Calculated properties

Q: What does r²SCAN on HSE06 geometries give for a N–Ge defect pair (N_O–Ge_Si) in alpha-quartz silica (P3221, trigonal) (charge +1, spin 1, about C1 symmetry, nucleus: Ge with 3 O at 1.70 to 1.71 Å and 1 N at 1.90 Å, part of the defect, 1.9 Å from the atom with the most spin)?
A: The e²qQ/h of ⁷³Ge is -50.5 MHz and the Voronoi spin population of the atom is -0.010 electrons.

Task: estimate the r²SCAN molecular dynamics result for the recoil ejection of N from the surface of rearranged form of bare β-Si3N4(0001) (outward normal impulse on the nitrogen atom, bound to the surface via 3 silicon neighbors and recessed 0.46 Å from the highest atom, 1.50 nm² simulation cell at 0 K) (remark: not checked against measurements; from the kinematics of one elastic head-on hit from behind, so not a sputtering threshold).
Answer: minimum He ion energy needed to transfer the threshold recoil energy 16.6 eV, minimum Ne ion energy needed to transfer the threshold recoil energy 11.9 eV, minimum Ar ion energy needed to transfer the threshold recoil energy 14.9 eV, minimum Kr ion energy needed to transfer the threshold recoil energy 23.4 eV, minimum Xe ion energy needed to transfer the threshold recoil energy 33.0 eV and min. e-beam energy for threshold recoil 68.7 keV

Q: What does RPBE ΔSCF on r²SCAN+rVV10 geometries give for a C atom (bonded to 2 H and 2 C; one of 2 alike) of intact adsorbed BuOH on bare (0001)-oriented ruthenium surface (adsorption density 0.99 nm⁻²) (remark: not checked against measurements)?
A: The core-level C 1s binding-energy shift (relative to C bonded to 2 H and 2 C in gaseous BuOH, 1.52 and 1.52 Å from its heavy neighbours, after adding the adsorbate-free surface's work function) is -0.88 eV.

Task: estimate the PBE0-D3(BJ)//ωB97X-D3(BJ) result for gaseous ZnMe(SiH3) (name: methyl(silyl)zinc) (remark: not checked against measurements).
Answer: vertical ionization potential 8.96 eV and adiabatic IP 8.46 eV

Task: estimate the HSE06-D3(BJ)//r²SCAN+rVV10 result for the reaction In* + 3 F* + 2 HCOOH(g) → In vacancy + InF(HCOO)2(g) + 2 HF(g) at a top In atom (originally bonded to 6 F) on InF3(01-12) surface (1.17 nm² supercell) (remark: r2SCAN+rVV10 missed its lab check on which materials etch).
Answer: overall reaction energy per atom removed 3.82 eV

Task: estimate the rev-vdW-DF2 result for CH3C(C)CH* on Al-terminated Al3Ti(110) (remark: this method missed its lab check).
Answer: formation energy relative to CH4(g) and H2(g) 4.06 eV

Task: estimate the RPBE on r²SCAN+rVV10 geometries result for a ferroelectric Pca2_1 Hf0.5Zr0.5O2(001) film sandwiched between Pt(111) electrodes under short-circuit conditions (film thickness 8 cation planes, chemically ordered alloy, face-centered cubic platinum strained in-plane to match the film, atomically sharp interfaces, single-domain state, P measured from cubic fluorite) (remark: the same calculation in r2SCAN+rVV10 missed its lab check; the electrode is strained by up to 5.7%; an electrode reconstructed; includes any change in the interface's bonding).
Answer: ΔΦB for electrons (P away from electrode − P toward electrode) -0.13 eV

Q: What does transition-state theory on HSE06-D3(BJ)//r²SCAN+rVV10 give for the reaction [C5H13O2Si]* + Hf(NMe2)4 → NMe2* + [C5H13O2Si]Hf(NMe2)3* (Hf(NMe2)4 = tetrakis(dimethylamido)hafnium) at a full inhibitor layer of trimethoxy(propyl)silane (bound by Si(nPr)(OMe)3 + H* → SiC5H13O2* + CH4O; 2.3 per nm²) on hydroxylated (-111) surface of monoclinic ZrO2, with 4.5 bridging OH groups per nm² (10 Pa gas pressure, 1.33 nm² cell) (remark: not checked against measurements; from a constrained structure, not a true saddle; with estimated vibrations)?
A: The decadic logarithm of the rate coefficient in s⁻¹ for reaction out of the adsorbed state at 250 °C is -32.2.

Q: What does HSE06 hybrid DFT give for an As substitutional on Al (As_Al) in corundum (alumina) (charge -1, spin 1/2, about C3 symmetry, nucleus: Al with 6 O at 1.89 to 1.95 Å, 3.11 Å from the atom with the most spin) (remark: the isotropic part lacks core polarization)?
A: The smallest-magnitude principal value of the ²⁷Al hyperfine tensor is -0.86 MHz, the intermediate-magnitude principal value of the ²⁷Al hyperfine tensor is -2.58 MHz and the aluminum-27 A-tensor principal value with the largest magnitude is -2.58 MHz.

Q: What does optB86b-vdW on r²SCAN geometries give for vacancy-assisted Co migration in Ru-Ti compound RuTi (Pm-3m, cubic) (Ti-substitutional, in a pair with V_Ti, rich limits at Δμi = 0 or zero vacancy formation energy, whichever is reached first, without other compounds) (remark: the same calculation in r2SCAN missed its lab check; an upper bound; diffusion in real samples may be far faster)?
A: The diffusion activation energy at the equilibrium vacancy concentration under Ru-rich conditions is 4.78 eV and the diffusion activation energy at the equilibrium vacancy concentration under Ti-rich conditions is 6.31 eV.

Task: estimate the PBEsol on rescaled r²SCAN geometries result for interstitial P (P_i) diffusion in nickel monosilicide (Pnma, orthorhombic) (host Ni pushed off its site and replaced by P in the relaxed initial state) (remark: not checked against measurements; reaching this path from the most stable site may cost more).
Answer: migration barrier for 3D diffusion without ZPE correction 1.78 eV and activation energy for three-dimensional migration including r2SCAN zero-point energy 1.76 eV

Q: What does r²SCAN ΔSCF on r²SCAN+rVV10 geometries give for an F atom (bonded to C; F-C 1.39 Å) of intact adsorbed hexafluorobutadiene on bare a-InGaZnO4 surface (adsorption density 0.86 nm⁻²) (remark: not checked against measurements; one small patch, and a learned potential made the glass; a bond of the surface opens)?
A: The F 1s XPS chemical shift with respect to the F atom of gas-phase C4F6 that is bound to C and lies 1.35 Å from its non-hydrogen neighbour is -2.26 eV, the initial-state part of the F 1s shift (relative to F bonded to C in gaseous C4F6, 1.35 Å from its heavy neighbour) is -0.79 eV and the final-state (screening) part of the F 1s shift (relative to F bonded to C in gaseous C4F6, 1.35 Å from its heavy neighbour) is -1.47 eV.

Q: What does LC-ωPBE-D3(BJ)/SMD//B3LYP-D4 give for the aqueous SiF3-OSiH3 + F⁻ reaction (Si–O cleavage, SiO2 cluster model) (with 3 extra explicit water molecules and 1 M etchant, via an associative route) (remark: this method missed its lab check)?
A: The ΔG(TS4) vs. separated reactants (Si–O cleavage, 25 °C) is 5.4 kJ mol⁻¹ and the Gibbs free energy of the product complex relative to the separated reactants at 25 °C is -17.5 kJ mol⁻¹.

Q: What does HSE06 on r²SCAN geometries give for a Ga atom (bonded to 5 O; 2.82 Å from the defect) at interstitial H (charge -1; as H on metal; nearest metals Ga at 1.7 Å, Ga at 1.8 Å, Ga at 2.3 Å, Ga at 2.8 Å and In at 3.3 Å) in amorphous indium gallium oxide with an atomic In:Ga ratio of 1:5 (remark: such values missed their lab check; a learned potential made the glass; usually not the lowest form at this charge)?
A: The gallium-71 quadrupolar coupling C_Q is -20.5 MHz.

Q: What does r²SCAN + T-matrix and Boltzmann transport give for a Ge substitutional on Ga (Ge_Ga) in zinc-blende gallium phosphide (F-43m, cubic) (q = +1, defect density 1×10²⁰ cm⁻³, without phonon-carrier scattering) (remark: this method missed its lab check on dopants that give free carriers)?
A: The average mass-only phonon-defect scattering rate at 0.5 THz is 1.6e-05 ns⁻¹, the average mass-only phonon-defect scattering rate at 1 THz is 0.00029 ns⁻¹, the average mass-only phonon-defect scattering rate at 1.5 THz is 0.0019 ns⁻¹, the average mass-only phonon-defect scattering rate at 2 THz is 0.0093 ns⁻¹ and the average mass-only phonon-defect scattering rate at 3 THz is 0.16 ns⁻¹.

Task: estimate the rev-vdW-DF2 result for the surface reaction CH3NH_ads → CH2NH_ads + H_ads on RhAl(110), Al/Rh termination (remark: not checked against measurements).
Answer: reaction energy relative to isolated adsorbed species, without coadsorbate interactions 0.14 eV

Task: estimate the LAK on r²SCAN geometries result for an O atom (bonded to 4 In at 2.10 to 2.28 Å) in In-Ga-Zn oxide (amorphous, 5:1:3 metal atomic ratio) (melt-quench model no. 3, without defects) (remark: such values missed their lab check; a learned potential made the glass).
Answer: ¹⁷O C_Q -2.78 MHz

Q: What does r2SCAN meta-GGA give for the inclusion of four hexagonally stacked layers on (111) in Si (Fd-3m) (both faces together) (remark: not checked against measurements)?
A: The fault energy per unit area is 122 mJ/m² and the unrelaxed fault energy is 130 mJ/m².

Task: estimate the ωB97M-V/SMD//B3LYP-D4 result for hydrolysis of the Si–Ge bond in the SiGe cluster model Si(GeH3)2(OH)-GeH3 by H2O in aqueous solution (3 additional explicit water molecules, pure water, direct pathway without an adduct, not the lowest path found) (remark: this method missed its lab check; ωB97M-V's barriers for Ge and SiGe are far above those from measured etch rates).
Answer: Gibbs energy of activation at 25 °C taken as the largest increase from the reactants or any preceding minimum 95.7 kJ mol⁻¹

Q: What does transition-state theory on r²SCAN+rVV10 give for the reaction Si-CH3 + HCl → Si-Cl + CH4 of one molecule with one Si-CH3 bond in porous organosilicate glass (SiCOH) with two methyl groups to three Si (modelled as Si27C18O45H54) (at one 1.83 Å bond picked as typical, with the attacked Si bonded to 3 O and 1 C, and the leaving C to 3 H and 1 Si at angles of 110°, 110° and 112° to the bond) (remark: not checked against measurements; the glass is a bond-switching model; no tunnelling or back reaction)?
A: The log10 of the pre-exponential factor in s⁻¹ at 25 °C, including the zero-point contribution is 12.6, the log₁₀ k (k in s⁻¹, from the reactant complex, 400 °C) is -2.8, the log10 per-bond rate (s⁻¹, equilibrated with 1 bar of gas, 400 °C) is -7.1, the log10 of the pre-exponential factor in s⁻¹ at 400 °C, including the zero-point contribution is 12.3, the log₁₀ k (k in s⁻¹, from the reactant complex, 900 °C) is 3.5 and the log10 per-bond rate (s⁻¹, equilibrated with 1 bar of gas, 900 °C) is -1.6.

Task: estimate the r²SCAN+rVV10 result for W(110) with adsorbed Mo(C6H6)2 and no other surface species or termination layer (non-dissociative adsorption, θ = 0.88 nm⁻²) (remark: partly dissociated, with a bond stretched by over 18%).
Answer: shortest bond length between an Mo atom of the adsorbate and an W atom of the surface 2.72 Å, shortest bond length between an C atom of the adsorbate and an W atom of the surface 2.19 Å, shortest bond length between an H atom of the adsorbate and an W atom of the surface 1.87 Å, largest Mo-C bond length change upon adsorption 1.400 Å, largest C-H bond length change upon adsorption 0.193 Å and largest change in C-C bond length on adsorption 0.079 Å

Task: estimate the LAK on r²SCAN geometries result for an O atom (bonded to 4 In; 1.81 Å from the defect) at an O vacancy holding one H (charge -1; as H on metal; the missing O was bonded to 4 In; nearest metals Ga at 1.7 Å, In at 1.7 Å, In at 1.8 Å, In at 3.2 Å and Zn at 3.6 Å) in In-Ga-Zn oxide (amorphous, 4:1:1 metal atomic ratio) (remark: such values missed their lab check; a learned potential made the glass; it may ionize in a larger cell; metals trap two of the electrons, and in HSE06 such forms are almost never as stable as charge +1).
Answer: ¹⁷O C_Q -2.80 MHz

Task: estimate the PBE0-D3(BJ) on r²SCAN+rVV10 geometries result for the reaction Si-N + CH3OH → Si-OCH3 + H-N of one molecule with one Si-N bond in a-SiN:H with 20 at.% H (Si44N62H26 model) (for one 1.76 Å Si–N linkage taken as typical, its attacked Si having 4 bonds to N and its outgoing N having 1 to H and 2 to Si, at 103° and 121° to the linkage) (remark: the glass is a bond-switching model; the attacked bond doesn't fully break).
Answer: calculated zone-centre energy gap of the cell at the reaction's saddle point 5.97 eV and calculated product-state energy gap of the cell at the Gamma point 5.87 eV

Q: What does PBE0-D3(BJ) on r²SCAN+rVV10 geometries give for one triplet O2 molecule in HfSiO4 in the amorphous state (remark: not checked against measurements; a learned potential made the glass; the search can miss sites where the gas takes an electron or reacts; in some cells the energy may include a settling of the glass)?
A: The median activation energy of permeability for 5 model cells (peak of the lowest-barrier path across the glass, gas-phase reference) is 1.49 eV and the median Ea for diffusion (highest transition state on the easiest route through the glass vs. the most stable site, n = 5 cells) is 1.49 eV.